DFT results

formula & space group & system & method & ER of the wire-grid polarizer (WGP) at 365 nm [dB] & wire-grid transmission for the passed polarisation at 365 nm [%] \\
\hline
LiMgAgSi & F-43m & - & Meep, on r2SCAN+rVV10 & 38.8 & 68 \\
epsilon-Ti2N & P42/mnm & - & Meep, on r2SCAN & 24.9 & 65 \\
Cu₂MgO₄ & I4₁/a, #88 & gap: HSE06, wavelength: 365, period: 100, width: 30, height: 150 & Meep, on r2SCAN+U with the gap of HSE06 & 33.5 & 62 \\
Ag3Ru4Te9Br & P21 & gap: HSE06, wavelength: 365, period: 100, width: 30, height: 150 & Meep, on r2SCAN+rVV10 & 43.4 & 62 \\
Sc3PtAu2Si2Sb & Imm2 & gap: HSE06, wavelength: 365, period: 100, width: 30, height: 170 & Meep, on r2SCAN with the gap of HSE06 & 45.6 & 60 \\
ordered Na₀.₅Li₁.₅AgSb & P4̄m2, #115 & - & Meep, on r2SCAN+rVV10 with the gap of HSE06 & 49.3 & 58 \\
Ir₄NiW₅ & Pmma, #51 & - & Meep, on r2SCAN & 46.8 & 60 \\
NTa & P6̄2m, #189 & - & Meep, on r2SCAN & 39.5 & 62 \\